DFT results

compound, space group, theory, result
LaYGe2O7, "Imma, No. 74", r2SCAN, mass per unit volume 6.26 g/cm^3; energy above the lowest-energy combination of other phases 67 meV/atom; cohesion energy 6.01 eV atom⁻¹
NbGaAlGe, "I-4m2, No. 119", r2SCAN, mass per unit volume 6.86 g/cm^3; cohesion energy 4.39 eV atom⁻¹; N(E_F) 0.436 per eV per atom
LiYMg7Zn15N16, P3m1, r2SCANh, mass per unit volume 5.59 g/cm^3
NaFe16Ge7O32, "R3m, No. 160", r2SCAN+U, mass per unit volume 5.29 g/cm^3; energy above the lowest-energy combination of other phases 33 meV/atom
Ag37Pb2, "P-3, No. 147", r2SCAN, mass per unit volume 10.39 g/cm^3; energy above the lowest-energy combination of other phases 20 meV/atom; cohesion energy 2.85 eV atom⁻¹; N(E_F) 0.27 per eV per atom
CuSbS3, "R-3, No. 148", r2SCAN+rVV10, mass per unit volume 4.52 g/cm^3; energy above the lowest-energy combination of other phases 38 meV/atom; cohesion energy 3.48 eV atom⁻¹
NaZn4Ga, "P-6m2, No. 187", r2SCAN+rVV10, mass per unit volume 5.78 g/cm^3; energy above the lowest-energy combination of other phases 84 meV/atom; cohesion energy 1.85 eV atom⁻¹; N(E_F) 0.30 per eV per atom
Sn4B2O11, "Pnc2, No. 30", r2SCAN, mass per unit volume 5.71 g/cm^3; cohesion energy 5.32 eV atom⁻¹